Calculated properties

When rock salt Al0.75Sc0.25N with Si on 8.33% of the cation sites and C on 8.33% of the anion sites (stress-free, one quasi-random Al32Sc12Si4C4N44 cell) is calculated with r2SCAN+rVV10, the CN_eff(N) is 5.5, the d_mean(N), bond length is 2.062 Å, the CN_eff(C) is 5.3 and the d_mean(C), bond length is 2.034 Å.
When Si-doped layered hexagonal Al0.75Sc0.25N with charge-compensating cation vacancies (Si on 6.25%, vacancies on 2.08% of cation sites), layers held flat (in-plane lattice fixed to that of wurtzite (0001) at -3% biaxial strain, one Al32Sc12Si3N48 special quasirandom structure) is calculated with r2SCAN+rVV10, the CN_eff(N) is 3.0 and the d_mean(N), bond length is 1.805 Å.